{"compound": "GaAg", "space_group": "R-3m", "method": "r²SCAN", "average Bader charge of Ag [e]": -0.08, "average Bader charge of Ga [e]": 0.08}
{"compound": "RhLa₃Te₂", "space_group": "I4/mmm", "method": "r2SCAN+rVV10", "average Bader charge of La [e]": 1.49, "average Bader charge of Rh [e]": -1.84, "average Bader charge of Te [e]": -1.31}
{"compound": "Tl2TbBiSe4", "space_group": "P2/m", "method": "r2SCAN+rVV10", "average Bader charge of Tl [e]": 0.56, "average Bader charge of Tb [e]": 1.87, "average Bader charge of Bi [e]": 1.17, "average Bader charge of Se [e]": -1.04}
{"compound": "La3CoGa", "space_group": "C2/m", "method": "r²SCAN", "average Bader charge of La [e]": 0.88, "average Bader charge of Co [e]": -1.30, "average Bader charge of Ga [e]": -1.35}
{"compound": "BaCaPdAu", "space_group": "R3m", "method": "r²SCAN", "average Bader charge of Ba [e]": 1.22, "average Bader charge of Ca [e]": 1.32, "average Bader charge of Pd [e]": -1.28, "average Bader charge of Au [e]": -1.27}
{"compound": "C₈H₄O₈Pb₂", "space_group": "P-1", "method": "r2SCAN+rVV10", "average Bader charge of Pb [e]": 1.52, "average Bader charge of H [e]": 0.06, "average Bader charge of C [e]": 0.86, "average Bader charge of O [e]": -1.27}
{"compound": "Ir₂NbHfCa", "space_group": "I-4m2", "method": "r²SCAN", "average Bader charge of Ca [e]": 1.41, "average Bader charge of Hf [e]": 1.53, "average Bader charge of Nb [e]": 1.10, "average Bader charge of Ir [e]": -2.03}
{"compound": "CrSi2-type NbGe₂", "method": "r²SCAN", "average Bader charge of Nb [e]": 0.97, "average Bader charge of Ge [e]": -0.48}
{"compound": "Rb₂AsP₂", "space_group": "Fmmm", "method": "r2SCAN+rVV10", "average Bader charge of Rb [e]": 0.78, "average Bader charge of As [e]": -0.41, "average Bader charge of P [e]": -0.57}
{"compound": "Zn2Al7", "space_group": "P-31m", "method": "r²SCAN", "average Bader charge of Zn [e]": -0.46, "average Bader charge of Al [e]": 0.13}
{"compound": "Ni₅SrSb₃", "space_group": "Cmcm", "method": "r²SCAN", "average Bader charge of Sr [e]": 1.41, "average Bader charge of Ni [e]": -0.19, "average Bader charge of Sb [e]": -0.16}
{"compound": "Y5Ir2Ga", "space_group": "I4/mcm", "method": "r²SCAN", "average Bader charge of Y [e]": 1.45, "average Bader charge of Ir [e]": -2.49, "average Bader charge of Ga [e]": -2.23}